Calculated properties

Within DFT (PBE), NaSr2OsS6 (Fm-3m, No. 225) (external pressure of 1.5 GPa) is found to have a density of states within about 0.2 eV of the Fermi level of 0.930 states/eV per atom.
Within PW91, C15 ZrNi2 is found to have a density of states within about 0.2 eV of the Fermi level of 1.036 states/eV per atom.
HfTe2 (hafnium(IV) telluride) (P-3m1, No. 164) was studied in PBE+D3(BJ), where its density of states within about 0.2 eV of the Fermi level equals 0.297 states/eV per atom, its mean Fermi velocity equals 5.128 10⁵ m/s, its Drude plasma energy (in the basal plane) equals 3.286 eV, its Drude plasma energy (along c) equals 1.891 eV, its resistivity times mean free path, ρλ (mean over directions) equals 32.90 10⁻¹⁶ Ω m² and its resistivity times mean free path, ρλ (in the basal plane) equals 25.50 10⁻¹⁶ Ω m².
Within r²SCAN+rVV10, WTi3Si3Ge (Pm) (+2.4% biaxial strain in the (001) plane) is found to have a density of states within about 0.2 eV of the Fermi level of 0.569 states/eV per atom.